First-principles data

formula & space group & system & method & remark & result \\
\hline
C15 NbCo₂ & - & neutral Nb antisite on the Co site (Nb_Co), supercell of 24 atoms & DFT (LDA) & doubtful & net magnetic moment of the simulation cell (spin only) 0.015 μB \\
W₄Re & C2/m & - & DFT-PBE & - & a 13.06 Å; cell parameter along the b axis 4.473 Å; c-axis lattice parameter 2.747 Å; ρ 19.26 g/cm^3; avg. NN distance r_NN 2.730 Å; angle between the a and c axes of the conventional cell 98.03 degrees \\
ScInN₂ & Cm & - & SevenNet-0 (machine-learned potential) & - & mean atomic volume 12.3 Å³/atom \\
CaMgC2N4 & C2/m & (010) surface, 3.4 Å film & DFT-PBEsol & - & avg. NN distance r_NN 1.462 Å; film thickness (nucleus to nucleus) 2.047 Å; minimum distance between any two atoms 1.230 Å \\
TaSi₅C₆ & P3m1 & - & DFT (r2SCAN) & - & density of states N(E) averaged over approximately E_F ± 0.4 eV 0.156 states/eV per atom \\
In₄GaP₄As & Cm & (010) slab, 8.2 Å thick film & DFT-PBEsol & - & surface energy 0.66 J/m² \\
cadmium germanium nitride & R3m & (11-20) slab, 5.0 Å thick film & DFT (LDA) & - & electron affinity (EA) 5.26 eV \\
CaNiGeH & P4/nmm & (100) surface, 7.9 Å film & DFT-PBEsol & - & electron work function 3.31 eV \\